delta-titanium(II) hydride(110) surface, 13.9 Å thick; PBEsol; surface energy σ: 1.91 J/m^2
In2GaAs2Sb [Cm], (010) surface, 8.6 Å film; PBEsol; surface energy σ: 0.49 J/m^2
Pt2CuAl6(100) surface [#139], 8.3 Å thick; PBE; surface energy σ: 1.32 J/m^2
LiPS3(110) surface [#12], 5.6 Å thick; vdW-DF2 (remark: doubtful: it includes the strain energy of another functional's geometry); surface energy σ: 0.25 J/m^2
Ti3MoN2(100) surface [#44], 8.3 Å thick; LDA (remark: doubtful: it includes the strain energy of another functional's geometry); surface energy σ: 2.37 J/m^2
silicon(IV) oxide (SiO2) [#9], (010) facet, 12.8 Å thick; Vashishta (force field); surface energy σ: 0.21 J/m^2 [expt.: SiO2 (phase not stated): mean surface energy = 0.307 J/m² (silica)]
MgCo2(10-10) surface [#194], 8.2 Å thick; EAM (force field); surface energy σ: 1.08 J/m^2
Sn4As3(10-11) surface [#166], 10.7 Å thick; r2SCAN (remark: doubtful: it includes the strain energy of another functional's geometry); surface energy σ: 0.50 J/m^2
Al2NP [R-3m], (10-10) surface, 4.5 Å film; MACE-MPA-0 (machine-learned potential); surface energy σ: 0.82 J/m^2
CdCoO2(10-10) surface [#166], 4.4 Å thick; PBEsol; surface energy σ: 0.85 J/m^2
iridarsenite (iridium diarsenide), (001) facet, 5.7 Å thick; PBEsol; surface energy σ: 1.27 J/m^2
theta-Al2Cu(100) surface, 12.0 Å thick; LDA (remark: doubtful: it includes the strain energy of another functional's geometry); surface energy σ: 1.60 J/m^2